Computed values

compound	case	theory	remark	result
TiN (100), bare	reaction RuCpEt(CO)2 → Ru(C5H5)Et(CO)* + CO* (RuCpEt(CO)2 = dicarbonyl(cyclopentadienyl)(ethyl)ruthenium) at a full inhibitor layer of butanethiol (bound by BuSH → C4H9S* + ½ H2; 5.6 per nm²), less one molecule per cell,, supercell area 1.78 nm², p_gas = 10 Pa	transition-state theory on rev-vdW-DF2//r2SCAN+rVV10	not checked against measurements; a higher saddle may lie on the way; a spectator ligand has slipped on or left its metal; an unconfirmed saddle; its electronic state is in doubt; the inhibitors move aside, over an unknown barrier; the reference layer relaxed to a lower form; with estimated vibrations	log10(k/s⁻¹) from the adsorbed state at 250 °C -17.8
a-MoO3 surface (4.1 OH nm⁻²) representing the native oxide of molybdenum	reaction [C6H5N]H* + Ru(EtCp)2 → [C6H5N]Ru(EtCp)* + EtCpH (Ru(EtCp)2 = bis(ethylcyclopentadienyl)ruthenium) at a full inhibitor layer of aniline (bound by aniline + OH* → C6H6N* + H2O; 2.7 per nm²), less one molecule per cell,, supercell area of 1.46 nm²	r2SCAN+rVV10	not checked against measurements; one patch of a glass that a learned potential made; other bonds change too	overall reaction energy, separated reactants to separated products -0.23 eV
clean W(110)	reaction W(CO)6 → W(CO)5* + CO* at a full inhibitor layer of aniline (bound by aniline → C6H6N* + ½ H2; 2.7 per nm²), less one molecule per cell,, supercell area of 1.48 nm²	optB88-vdW//r2SCAN+rVV10	not checked against measurements; from a constrained structure, not a true saddle; the top may be a constrained point on the way into the layer	transition-state energy relative to the separated reactants -0.58 eV; change in transition-state energy due to the inhibitor (inhibited − uninhibited, most favorable site on each) 3.66 eV
amorphous HfO2 with 6.7 OH/nm²	reaction O-H* + HfCp(OMe)3 → O-Hf(OMe)3* + CpH (HfCp(OMe)3 = (cyclopentadienyl)trimethoxohafnium) at a full inhibitor layer of butanethiol (bound by BuSH + OH* → C4H9S* + H2O; 3.3 per nm²), less one molecule per cell,, supercell area 1.19 nm², p_gas = 10 Pa	transition-state theory on optB88-vdW//r2SCAN+rVV10	not checked against measurements; one patch of a glass that a learned potential made; with estimated vibrations	log10 of the net rate per site in s⁻¹ at 150 °C, ignoring competing reactions -4.1; log10 of the net rate per site in s⁻¹ at 250 °C, ignoring competing reactions -3.5; log10 of the net rate per site in s⁻¹ at 350 °C, ignoring competing reactions -4.0
O-precovered Ru(0001) (θ = 0.25 ML, hcp hollows, 2×2 structure)	reaction HfCp(NMe2)3 → C11H22HfN3* + H* (by C-H scission, on the surface's metal atoms; HfCp(NMe2)3 = (cyclopentadienyl)tris(dimethylamido)hafnium), supercell area of 1.01 nm²	r2SCAN+rVV10	crowded by its periodic images	dTS(C–H) of the bond cleaved in the reaction 1.47 Å; lower bound for the imaginary normal-mode frequency of the first-order saddle point 752 cm^-1; zero-point energy of the transition state less that of the separated reactants -0.16 eV
methylated amorphous SiO2 (a model of SiOCH), with 2.8 Si-CH3 and 1.4 OH per nm², carrying the product of O-H* + Mo(NMe2)4 → O-Mo(NMe2)3* + HNMe2	reaction Mo(NMe2)3* + H2 → MoH(NMe2)2* + HNMe2, supercell area 1.45 nm², p_gas = 10 Pa	transition-state theory on ωB97M-V//r2SCAN+rVV10	not checked against measurements; a bond of the adsorbed molecule is much longer than in the gas; a structure isn't fully relaxed; one patch of a glass that a learned potential made; the reference surface isn't in its lowest form; the reference surface relaxed to a lower form; the slab may have a lower form	log10 of the net rate per site in s⁻¹ at 150 °C, ignoring competing reactions -10.4; log10 of the net rate per site in s⁻¹ at 250 °C, ignoring competing reactions -8.0; log10 of the net rate per site in s⁻¹ at 350 °C, ignoring competing reactions -6.4; log10 of the net rate per site in s⁻¹ at 450 °C, ignoring competing reactions -5.3
clean Cu(111)	reaction Ru(tmm)(CO)3 → Ru(CO)3* + tmm* (Ru(tmm)(CO)3 = tricarbonyl(trimethylenemethane)ruthenium) at a full inhibitor layer of 2,2,6,6-tetramethyl-3,5-heptanedione (enol) (bound by Hthd → C11H19O2* + ½ H2; 1.3 per nm²), supercell area 1.48 nm², p_gas = 10 Pa	transition-state theory on r2SCAN+rVV10	not checked against measurements; a higher saddle may lie on the way; from a constrained structure, not a true saddle; the inhibitors move aside, over an unknown barrier; the top may be a constrained point on the way into the layer; with estimated vibrations	Arrhenius Ea of the reaction from the adsorbed state at 250 °C 0.47 eV; log10(k/s⁻¹) from the adsorbed state at 250 °C 8.5; common logarithm of the rate coefficient for the reverse process (per second) at 250 °C 1.4; log10 of the one-way (forward) rate per site in s⁻¹ at 250 °C, with no reverse reaction 1.3
bare Mo(110)	reaction Mo(CO)6 → Mo(CO)5* + CO* at a full inhibitor layer of HCOOH (bound by HCOOH → CHO2* + ½ H2; 7.2 per nm²), less one molecule per cell,, 1.54 nm² cell, gas at 10 Pa	transition-state theory on rev-vdW-DF2//r2SCAN+rVV10	not checked against measurements; from a constrained structure, not a true saddle; the inhibitors move aside, over an unknown barrier; the top may be a constrained point on the way into the layer; with estimated vibrations	log10 of the net rate per site in s⁻¹ at 150 °C, ignoring competing reactions -17.7; log10 of the net rate per site in s⁻¹ at 250 °C, ignoring competing reactions -15.0; log10 of the net rate per site in s⁻¹ at 350 °C, ignoring competing reactions -13.2